* Sc4BBrCl4 (010) [C2/m], 3.6 Å thin film: vdW-DF3-opt2 E_vac − E_CBM 3.25 eV
* CoTeI [C2/m], two-dimensional structure, layer number N = 1: HSEsol E_vac − E_CBM 4.01 eV
* CuGeO3 [C2/m], two-dimensional structure, 2 monolayers: HSE06+D3 (remark: not the ground state) E_vac − E_CBM 4.68 eV
* CaP4 (010) [P2_1/c], 12.9 Å thin film: r2SCAN+D3(BJ)-ATM E_vac − E_CBM 3.64 eV